LDA run on TaCu2 (space group Fd-3m), +1.6% biaxial strain in the (110) plane finished: N(E) within ~0.2 eV of EF = 1.701 states/eV per atom
PBEsol run on Ni₂AgCu₅ (space group I4/mmm, tetragonal) finished: N(E) within ~0.2 eV of EF = 0.581 states/eV per atom, G_VRH = 58.39 GPa, Young's modulus (Voigt–Reuss–Hill average) = 157.4 GPa, c11 = 220.9 GPa, c12 = 138.6 GPa, c13 = 158.0 GPa
MS2 run on ordered W₀.₆Mo₀.₄ (space group Fmmm, orthorhombic) finished: N(E) within ~0.2 eV of EF = 0.501 states/eV per atom
PBEsol run on Rh5InAl4 (space group P4/mmm) finished: N(E) within ~0.2 eV of EF = 0.274 states/eV per atom, G_VRH = 98.51 GPa, Young's modulus (Voigt–Reuss–Hill average) = 253.9 GPa, c11 = 347.9 GPa, c12 = 112.0 GPa, c13 = 149.0 GPa
HSE06 run on Bi₂InZn₂ (space group I4/mmm, tetragonal), using the Zn₂InSb₂ cell parameters finished: N(E) within ~0.2 eV of EF = 0.294 states/eV per atom
HSE06 run on Fe4PtPdNi2 (space group Cmmm), at 2.5 GPa finished: N(E) within ~0.2 eV of EF = 0.425 states/eV per atom, spin polarization near EF = -55.72 %, highest spin moment of any atom = 3.296 μ_B
r2SCAN run on SnInNi (space group F4̄3m, cubic) finished: N(E) within ~0.2 eV of EF = 0.343 states/eV per atom, average Fermi velocity = 10.02 10⁵ m/s, G_VRH = 44.92 GPa, Young's modulus (Voigt–Reuss–Hill average) = 116.6 GPa, c11 = 162.0 GPa, c12 = 63.45 GPa
TM run on Sn₂Ni₃Cu₂ (space group C2/m, monoclinic), at a pressure of 6 GPa finished: N(E) within ~0.2 eV of EF = 0.573 states/eV per atom
r2SCAN run on Ag₃Pt₃La₂ (space group Amm2, orthorhombic), +2.4% equibiaxial strain in (001) finished: N(E) within ~0.2 eV of EF = 0.467 states/eV per atom, strain energy Es = 9.900 meV/atom, average in-plane stress (tensile positive) = 2.902 GPa
rev-vdW-DF2 run on Sn2HfSe5S (space group Cm), on the lattice of Sn2PtSe5S finished: N(E) within ~0.2 eV of EF = 0.123 states/eV per atom
PBEsol run on MnFe (space group P6mm) (remark: doubtful) finished: N(E) within ~0.2 eV of EF = 1.134 states/eV per atom, spin polarization near EF = 18.59 %, highest spin moment of any atom = 0.809 μ_B
r2SCAN run on Cu₅PtCo (space group R3m, rhombohedral), +2.4% (0001) biaxial strain, out-of-plane dimension fixed finished: N(E) within ~0.2 eV of EF = 0.428 states/eV per atom, spin polarization near EF = -25.19 %, highest spin moment of any atom = 2.018 μ_B, average in-plane stress (tensile positive) = 9.347 GPa
WC run on AlAg (space group Cmmm, orthorhombic) (remark: doubtful) finished: N(E) within ~0.2 eV of EF = 0.347 states/eV per atom
LDA run on Pd₅Ru (space group C2/m, monoclinic) finished: N(E) within ~0.2 eV of EF = 1.606 states/eV per atom
r2SCAN run on In₄NiPd (space group P4/mmm, tetragonal) finished: N(E) within ~0.2 eV of EF = 0.433 states/eV per atom
HSE06 run on Au7Al (space group Fm-3m) finished: N(E) within ~0.2 eV of EF = 0.220 states/eV per atom
SOGGA11 run on CuInSn (space group R-3m) finished: N(E) within ~0.2 eV of EF = 0.401 states/eV per atom
LDA run on TiIrRhGa (space group I-4m2) finished: N(E) within ~0.2 eV of EF = 0.272 states/eV per atom, average Fermi velocity = 6.545 10⁵ m/s
rMS-RPBEl run on Ba₄AsTe₃ (space group Pm3̄m, cubic) finished: N(E) within ~0.2 eV of EF = 0.696 states/eV per atom
HSEsol run on NiCoB₂ (space group Pmc2₁, orthorhombic) finished: N(E) within ~0.2 eV of EF = 0.400 states/eV per atom
PBEsol run on TiWMn4 (space group F-43m) finished: N(E) within ~0.2 eV of EF = 1.582 states/eV per atom
HSE06 run on In₄YLa₃ (space group P4/mmm, tetragonal) finished: N(E) within ~0.2 eV of EF = 0.292 states/eV per atom
PBEsol run on Fe3Al (space group I4/mmm) finished: N(E) within ~0.2 eV of EF = 0.905 states/eV per atom, spin polarization near EF = -40.75 %, highest spin moment of any atom = 2.311 μ_B; vs experiment: Fe3Al (Fm-3m): ordered moment = 1.46 μB (for Fe, Fe II site, average)
LDA run on Heusler MnCo2Si (space group Fm-3m), +1.6% biaxial strain in the (001) plane finished: N(E) within ~0.2 eV of EF = 0.367 states/eV per atom, average Fermi velocity = 4.401 10⁵ m/s, spin polarization near EF = 58.97 %, highest spin moment of any atom = 2.766 μ_B, strain energy Es = 5.220 meV/atom, average in-plane stress (tensile positive) = 5.122 GPa; vs experiment: unstrained MnCo2Si (Heusler, Fm-3m): ordered moment = 3.57 μB (for Mn)